rubidium indium selenide (I4/mcm), carriers: electrons / full matrix elements in PBEsol, on HSE06's bands / electron mobility from full matrix elements: 160 cm²/(V s)
6R-lead diiodide, carriers: electrons / full matrix elements in PBEsol, on HSE06's bands / electron mobility from full matrix elements: 38 cm²/(V s)
Cs2KSb (F-43m), carriers: electrons / full matrix elements in PBEsol, on HSE06's bands / electron mobility from full matrix elements: 180 cm²/(V s)
chalcopyrite CuAlS2 (I-42d), carriers: electrons / full matrix elements in PBEsol, on HSE06's bands / electron mobility from full matrix elements: 350 cm²/(V s)
RbInO2 (P6_3/mmc), carriers: electrons / full matrix elements in PBEsol, on HSE06's bands / electron mobility from full matrix elements: 160 cm²/(V s)